First-principles data

We ran GGA-PBE on Ce3InN (Pm-3m) and found that its formation energy is -0.8 eV atom⁻¹. When CLa3N (C2/m) is calculated with HSE06 hybrid DFT, the max. atomic moment is 0.09 μB and the J_s is 0.15 T. We ran GGA-PBE on BaCu2S4Ti (Ama2) and found that its formation energy is -1.2 eV atom⁻¹. When BeScSi (I41md) is calculated with r2SCAN meta-GGA, the volumetric mass density is 3.00 g/cm3, the decomposition energy (negative if stable) is 20 meV per atom, the atomization energy per atom is 4.78 eV atom⁻¹ and the DOS at E_F is 0.40 per eV per atom.